Calculated properties

[r2SCAN meta-GGA] AgAuF4 (space group P4/mbm): density = 7.14 g/cm^3, E_hull (compound itself excluded from the hull) = 12 meV atom⁻¹, E_coh per atom = 2.91 eV/atom
[r2SCAN meta-GGA] Cs2HfSeS2 (space group Cmcm): density = 4.69 g/cm^3, E_coh per atom = 4.44 eV/atom
[r²SCAN+U] UO2Cl2 (space group C2/m): density = 3.19 g/cm^3 [measured: UO2Cl2 (Pnma): density 5.43 g/cm³]
[r2SCAN meta-GGA] SrSm3C (space group Pm-3m): density = 6.16 g/cm^3, E_hull (compound itself excluded from the hull) = 261 meV atom⁻¹, total density of states (TDOS) at E_F = 1.16 per eV per atom